At the mBEEF level, Pb substituting for In (site 3 of 3) in YIn6GaN8 (space group P-42m) (1 in 12) (remark: doubtful: it includes the strain energy of another functional's geometry) shows a substitution energy of 1.8 eV.

According to SevenNet-0+D3(BJ) (machine-learned potential), I-site Te (TeI) in antimony sulphoiodide (space group C2/m) (1/12 substitution) has a substitution energy of 1.1 eV.

According to DFT (PBEsol), C-site P (PC) (next to 6 Ta) in Ta2Nb3C2N3 (space group P3m1) (1/8 substitution) has a substitution energy of 0.6 eV.

At the PET-MAD-S 1.6 (machine-learned potential) level, Bi-site P (PBi) (4-fold site) in iridium bismuth oxide IrBi3O7 (space group Cmcm) (1/12 substitution) (remark: doubtful: the cell's symmetry or starting geometry may have kept it from a lower structure) shows a substitution energy of -0.4 eV.

According to rVV10, I-site Se (SeI) (site 2 of 5) in cadmium diiodide (space group P-3m1) (1/30 substitution) has a substitution energy of 1.9 eV.

According to r²SCAN+SOC, Pd-site Ag (AgPd) (13-fold site) in palladium boride Pd3B (space group Pnma) (1/24 substitution) (remark: doubtful: it includes the strain energy of another functional's geometry) has a substitution energy of 0.7 eV.

According to DFT (PBEsol), Sb substituting for As (site 5 of 5) in In5Al3P3As5 (space group Pm) (1 in 10) has a substitution energy of 0.6 eV.

According to BEEF-vdW, Ni substituting for Si in Sc4SiTe3 (space group I4/mmm) (1 in 4) (remark: doubtful: it includes the strain energy of another functional's geometry) has a substitution energy of 1.2 eV.